First-principles data

TiAuZnGa (Pmmm), neutral zinc on the gallium site (Zn_Ga), 32-atom cell, from the pure elements by DFT-LDA (remark: doubtful: it includes the strain energy of another functional's geometry) -> ΔEf 0.64 eV
Sc₃Ir₂Cu (Cmmm), neutral scandium vacancy (V_Sc) (14-fold site), 24-atom cell, from the pure elements by HSE (remark: doubtful: it includes the strain energy of another functional's geometry) -> ΔEf 3.96 eV